First-principles data

1. Ge3As4O12 (P-43m): PBE atomic volume 25.3 Å3/atom
2. Ti4WMoAl2 (P4/mmm, #123): r2SCAN atomic volume 15.9 Å3/atom